1. monoclinic zirconia, Mn dopant on a Zr site, charge -1, spin 2, about C1 symmetry, nucleus: O with 1 Mn at 1.93 Å and 2 Zr at 2.06 Å, 1.93 Å from the atom with the most spin: HSE06 ¹⁷O hyperfine coupling (A_xx + A_yy + A_zz)/3 -0.11 MHz, anisotropic ¹⁷O hyperfine coupling constant b (A∥ = a + 2b) 2.17 MHz, ¹⁷O quadrupole coupling constant -2.87 MHz, electric field gradient asymmetry parameter 0.44, integrated spin magnetization in the atom's Voronoi volume -0.016 electrons, s-orbital spin population in the atom's PAW sphere -0.001 electrons
2. ordered Hf0.5Zr0.5O2 [#7], Ga dopant on a Hf site next to an Al dopant on a Hf site, polar orthorhombic phase, Hf and Zr in alternate (001) planes, charge -1, spin 1/2, about C1 symmetry, nucleus: O with 1 Al at 1.85 Å and 1 Zr at 2.22 Å, with the most spin: r2SCAN on HSE06 geometries (remark: this charge is never the stable one; in a test radical the isotropic part was over 25% off the all-electron value) ¹⁷O hyperfine coupling (A_xx + A_yy + A_zz)/3 -89.2 MHz, anisotropic ¹⁷O hyperfine coupling constant b (A∥ = a + 2b) -107 MHz
3. monoclinic HfO2 [P21/c], Al on Hf's site next to W on Hf's site, charge 0, spin 1/2, about C1 symmetry, nucleus: O with 1 W at 2.16 Å, 2 Hf at 2.16 to 2.37 Å, 1 Al at 2.18 Å and 1 O at 2.47 Å, 2.16 Å from the atom with the most spin: r2SCAN on HSE06 geometries (remark: in a test radical the isotropic part was over 25% off the all-electron value) ¹⁷O hyperfine coupling (A_xx + A_yy + A_zz)/3 -2.98 MHz, anisotropic ¹⁷O hyperfine coupling constant b (A∥ = a + 2b) -3.81 MHz
4. ZrSiO4 [I41/amd], N on O's site next to a vacancy of O, charge +2, spin 1/2, about Cs symmetry, nucleus: O with 1 Si at 1.63 Å and 2 Zr at 2.15 to 2.21 Å, 2.97 Å from the atom with the most spin, mean of 2 alike: PBEsol on HSE06 geometries ¹⁷O hyperfine coupling (A_xx + A_yy + A_zz)/3 -1.26 MHz, anisotropic ¹⁷O hyperfine coupling constant b (A∥ = a + 2b) -1.58 MHz, integrated spin magnetization in the atom's Voronoi volume 0.008 electrons
5. zircon-type hafnium silicate, Ti dopant on a Hf site, charge -2, spin 1, about Cs symmetry, nucleus: O with 1 Si at 1.60 Å, 1 Hf at 2.12 Å and 1 Ti at 2.12 Å, 2.12 Å from the atom with the most spin: DD-PBE0 on HSE06 geometries ¹⁷O hyperfine coupling (A_xx + A_yy + A_zz)/3 5.18 MHz, anisotropic ¹⁷O hyperfine coupling constant b (A∥ = a + 2b) -0.13 MHz, ¹⁷O quadrupole coupling constant -2.72 MHz, integrated spin magnetization in the atom's Voronoi volume 0.042 electrons
6. c-indium oxide, Ga dopant on an In site next to an Al dopant on an In site, charge +1, spin 1/2, on the In site with 6 O at a mean 2.18 Å and the In site with 6 O at a mean 2.19 Å, about C1 symmetry, nucleus: O with 1 Al at 2.05 Å, 1 Ga at 2.06 Å and 2 In at 2.30 to 2.36 Å, 2.53 Å from the atom with the most spin: DD-PBE0 on HSE06 geometries ¹⁷O hyperfine coupling (A_xx + A_yy + A_zz)/3 -16.1 MHz, anisotropic ¹⁷O hyperfine coupling constant b (A∥ = a + 2b) -19.5 MHz, ¹⁷O quadrupole coupling constant 4.02 MHz, integrated spin magnetization in the atom's Voronoi volume 0.115 electrons
7. alpha-alumina, N dopant on an O site next to a F dopant on an O site, charge -1, spin 1/2, about C1 symmetry, nucleus: O with 4 Al at 1.83 to 1.95 Å, 1.88 Å from the atom with the most spin: HSE06 (remark: this charge is never the stable one) ¹⁷O hyperfine coupling (A_xx + A_yy + A_zz)/3 -99.7 MHz, anisotropic ¹⁷O hyperfine coupling constant b (A∥ = a + 2b) -5.72 MHz, ¹⁷O quadrupole coupling constant 2.57 MHz, electric field gradient asymmetry parameter 0.30, integrated spin magnetization in the atom's Voronoi volume 0.055 electrons, s-orbital spin population in the atom's PAW sphere 0.010 electrons
8. α-quartz germanium dioxide [#152], H at an interstitial site next to a F dopant on an O site, charge +1, spin 1/2, about C1 symmetry, nucleus: O with 2 Ge at 1.77 to 1.78 Å, 2.42 Å from the atom with the most spin: PBEsol on HSE06 geometries (remark: this charge is never the stable one) ¹⁷O hyperfine coupling (A_xx + A_yy + A_zz)/3 -155 MHz, anisotropic ¹⁷O hyperfine coupling constant b (A∥ = a + 2b) -12.9 MHz, integrated spin magnetization in the atom's Voronoi volume 0.111 electrons